{"compound": "cubic PtCdSn", "space_group": "F4̄3m", "method": "r2SCAN+rVV10, from the optical spectrum", "plasma energy of the free electrons [eV]": 7.69}
{"compound": "rhombohedral Li₂PtCd₂", "space_group": "R3̄m", "system": "wavelength: 633, thickness: 10", "method": "r2SCAN, from the optical spectrum", "plasma energy of the free electrons [eV]": 6.64}
{"compound": "tetragonal SrPdGe₃", "space_group": "I4mm", "method": "r2SCAN, from the optical spectrum", "plasma energy of the free electrons [eV]": 5.26}
{"compound": "tetragonal Ca₂Al₅Si", "space_group": "P4/mmm", "system": "wavelength: 532, thickness: 10", "method": "PBEsol, from the optical spectrum", "plasma energy of the free electrons [eV]": 6.21}
{"compound": "tetragonal Bi₅F", "space_group": "I4̄m2", "method": "r2SCAN+rVV10, from the optical spectrum", "plasma energy of the free electrons [eV]": 7.91}
{"compound": "trigonal SnSiP", "space_group": "P3̄m1", "system": "wavelength: 633, thickness: 10", "method": "r2SCAN, from the optical spectrum", "plasma energy of the free electrons [eV]": 4.58}
{"compound": "Au3Cd5", "space_group": "I4/mcm", "method": "r2SCAN, from the optical spectrum", "plasma energy of the free electrons [eV]": 5.27}
{"compound": "tetragonal MgAl₂", "space_group": "I4₁/amd", "method": "r2SCAN, from the optical spectrum", "plasma energy of the free electrons [eV]": 8.90}
{"compound": "tetragonal Sc₂Au₂Sn", "space_group": "P4/mbm", "method": "r2SCAN, from the optical spectrum", "plasma energy of the free electrons [eV]": 4.14}
{"compound": "NbSeS", "space_group": "Cm", "method": "r2SCAN, from the optical spectrum", "plasma energy of the free electrons [eV]": 1.92}
{"compound": "cubic LuRh", "space_group": "Pm3̄m", "method": "r2SCAN+rVV10, from the optical spectrum", "plasma energy of the free electrons [eV]": 5.05}
{"compound": "Mg2Zr2S5", "space_group": "P-3m1", "system": "wavelength: 633, thickness: 10", "method": "PBE, from the optical spectrum", "plasma energy of the free electrons [eV]": 2.77}